ordered InP0.5As0.25Sb0.25 [#156]; vdW-DF2; lowest optical phonon at the zone centre (negative if imaginary): 29.94 cm⁻¹
Cr2Mn3Al intermetallic [#123], under an applied pressure of 20 GPa; hybrid DFT (HSE06); lowest optical phonon at the zone centre (negative if imaginary): 177.5 cm⁻¹
MgCo3Al2 [P4/mmm]; hybrid DFT (HSE06) (remark: doubtful: it includes the strain energy of another functional's geometry); formation energy: -0.19 eV/atom
La3CoSb [Pm-3m]; HISS; density of states within about 0.2 eV of the Fermi level: 0.618 states/eV per atom